clean W(110), N atom (in C6H14N; bonded to 2 C, and to 2 W of the surface) of the adsorbed product of the step SiH3(NiPr2) → SiH3* + NiPr2*, surface coverage 0.88 nm⁻² by r²SCAN on r²SCAN+rVV10 geometries (remark: the product may have lower forms) -> N Bader charge (ground state) -1.19 e, Bader charge on N in the core-hole state, including the charge of the hole -1.17 e, adsorbate Bader electron gain in the core-hole state (overstates charge transfer) 0.58
IrSi (iridium silicide) (Pnma, orthorhombic), vacancy-mediated vanadium diffusion, Ir-site species + V_Ir pair, cell setting b < a < c, chemical-potential range cut off by elemental precipitation or spontaneous vacancies, stability against other compounds not imposed by DFT (r2SCAN) (remark: this method missed its lab check; an upper bound; diffusion in real samples may be far faster) -> activation energy of diffusion with equilibrium vacancies, Ir-rich 4.89 eV, activation energy of diffusion with equilibrium vacancies, Si-rich 3.43 eV
Si-Cl bond breaking on halogen-etched silicon with H2O as the attacking species (Si(SiH3)3-Cl cluster, aq.), 1 further explicit water, in pure water, direct path with no adduct by DLPNO-CCSD(T)/CBS//B3LYP-D4 plus ωB97M-V/SMD solvation (remark: this method missed its lab check; rough, as its top isn't a saddle; a lower path may exist) -> Gibbs energy of activation at 25 °C taken as the largest increase from the reactants or any preceding minimum 98.6 kJ/mol, log10 of the pseudo-first-order Eyring rate constant per bond in s⁻¹ at 25 °C in pure water -4.5
reaction AlH3(N(CH3)3)* → AlH2(N(CH3)3)* + H* on Al/Ni-terminated NiAl(110) precovered with 3.0 Me-amd per nm², 1.64 nm² cell, Me-amd: N,N'-dimethylacetamidinate by RPBE//rev-vdW-DF2 (remark: getting through the layer probably has a higher barrier) -> energy of the activated complex relative to the reactant in the gas phase 2.49 eV